Simulation summary

formula; space group; case; functional; calculated energy gap [eV]
monoclinic C6N6O3; P21; at a pressure of 2 GPa; HSE06+D3; 3.74
K3AsP2; C2/c; -; vdW-DF; 0.61
monoclinic YBi2Cu3O6; C2/m; -; r2SCAN; 1.89
orthorhombic C12H8O4S4; C2221; +2.4% (001) biaxial strain; HSE06+D3(BJ); 2.52